Computed values

Calculations on the reaction O-H* + RuCp2 → O-Ru(C5H5)* + CpH (RuCp2 = bis(cyclopentadienyl)ruthenium) on amorphous SiO2 with 4.1 OH per nm² (1.45 nm² cell, gas at 10 Pa) with transition-state theory on r2SCAN+rVV10 (remark: not checked against measurements; includes a surface proton's move; one patch of a glass that a learned potential made; the reference surface relaxed to a lower form; the slab has a lower form) yield a Arrhenius activation energy of desorption of the gaseous product (250 °C) of 1.00 eV, a log10 of the prefactor of desorption of the gaseous product in s⁻¹ (250 °C) of 18.0 and a log10 of the rate constant of desorption of the gaseous product in s⁻¹ (250 °C) of 8.3.